First-principles data

Crystal, Symmetry, Case, Method, Remark, Result
Nb5VW4, P4/mmm, -, r²SCAN+rVV10, -, average volume per atom 16.5 Å3/atom
AgInSe2, R-3m, "scandium replacing silver (Sc_Ag), 25% Sc doping", DFT (LDA), -, N(E) within ~0.4 eV of E_F 0.277 states/eV per atom
CaY2AlO, P4/mmm, -, hybrid DFT (HSE06), -, average volume per atom 21.3 Å3/atom
CsCl-type IrAl, -, "lead replacing aluminum (Pb_Al), 12.5% Pb doping", DFT (r2SCAN), -, N(E) within ~0.4 eV of E_F 0.548 states/eV per atom
Sn4GeSi7, Cm, "neutral tin vacancy (V_Sn) (site 4 of 4), simulation box of 36 atoms", hybrid DFT (HSE06), -, N(E) within ~0.4 eV of E_F 0.063 states/eV per atom
Mg2Zn2Se3Te, Cm, -, DFT (LDA), -, average electron effective mass 0.13 m0
CrCuAl, P4/nmm, "(110) slab, d_slab = 8.3 Å", DFT (PBEsol), -, surface formation energy 2.00 J/m²
InNbO4, P2/c, -, hybrid DFT (HSE06), -, smallest interatomic separation 1.873 Å
Mg5GaSn, P4/mmm, -, DFT (r2SCAN), -, N(E) within ~0.4 eV of E_F 0.269 states/eV per atom
LiCdBO3, P-1, "(110) slab, d_slab = 8.8 Å", GAM, -, ionization potential 5.18 eV
Ba2IrPdIn4, Amm2, "(010) slab, d_slab = 6.8 Å", hybrid DFT (HSE06), doubtful: it includes the strain energy of another functional's geometry, surface formation energy 0.81 J/m²
MgCd3STe3, P3m1, "(11-20) slab, d_slab = 6.7 Å", N12-SX, -, calculated smallest direct gap 2.746 eV
TaNiP, Pnma, "(010) slab, d_slab = 5.3 Å", r²SCAN+rVV10, -, surface formation energy 2.65 J/m²
Co4NiCu, P3m1, -, DFT (PBEsol), -, N(E) within ~0.2 eV of E_F 0.986 states/eV per atom; spin polarisation of the electronic states near the Fermi level -67.07 %; polycrystalline shear modulus in the Voigt-Reuss-Hill approximation 97.46 GPa; aggregate Young's modulus Y (VRH) 255.4 GPa; single-crystal elastic constant C11 373.6 GPa; single-crystal elastic constant C12 186.1 GPa
In3Ga3STe5, Cm, "ultrathin sheet, 2 monolayers", DFT (LDA), doubtful, ionization potential 5.17 eV
Zn2CdHgTe4, I-42m, -, hybrid DFT (HSE06), -, average volume per atom 32.0 Å3/atom